Simulation summary

Task: estimate the r2SCAN result for SrMg₃Al₂ intermetallic (C2/m, no. 12).
Answer: N_4d(EF) of Sr in states/(eV·Sr atom) 0.43 and N_3p(EF) of Al in states/(eV·Al atom) 0.69

Task: estimate the r2SCAN result for Pu₂AsS (R-3m, no. 166).
Answer: N_6d(EF) of Pu in states/(eV·Pu atom) 0.16, N_5f(EF) of Pu in states/(eV·Pu atom) 3.15, N_4s(EF) of As in states/(eV·As atom) 0.001, N_4p(EF) of As in states/(eV·As atom) 0.058 and N_3p(EF) of S in states/(eV·S atom) 0.052

Q: What does r2SCAN give for Zr₄MnIr₃ intermetallic (I4/mmm, no. 139)?
A: The N_4d(EF) of Zr in states/(eV·Zr atom) is 0.78, the N_3d(EF) of Mn in states/(eV·Mn atom) is 1.19 and the N_5d(EF) of Ir in states/(eV·Ir atom) is 0.47.

Task: estimate the r2SCAN result for Sc₄ZnGa₃ intermetallic (Pmm2, no. 25).
Answer: N_3d(EF) of Sc in states/(eV·Sc atom) 0.99, N_3d(EF) of Zn in states/(eV·Zn atom) 0.018, N_4s(EF) of Ga in states/(eV·Ga atom) 0.012 and N_4p(EF) of Ga in states/(eV·Ga atom) 0.26

Task: estimate the r2SCAN result for the scandium nitride Sc₂N (R-3m, no. 166).
Answer: N_3d(EF) of Sc in states/(eV·Sc atom) 0.64 and N_2p(EF) of N in states/(eV·N atom) 0.027

Q: What does r2SCAN give for the palladium platinum selenide Pd₂PtSe₄ (Imma, no. 74)?
A: The N_4d(EF) of Pd in states/(eV·Pd atom) is 0.38, the N_5d(EF) of Pt in states/(eV·Pt atom) is 0.12 and the N_4p(EF) of Se in states/(eV·Se atom) is 0.34.

Q: What does r2SCAN give for Y₅Mg₁₃Zn₅ intermetallic (Cmcm, no. 63)?
A: The N_4d(EF) of Y in states/(eV·Y atom) is 1.14 and the N_3d(EF) of Zn in states/(eV·Zn atom) is 0.008.

Q: What does r²SCAN+rVV10 give for the thallium cerium indium sulfide Tl₃Ce₃InS₈ (R-3m, no. 166)?
A: The N_3p(EF) of S in states/(eV·S atom) is 0.006.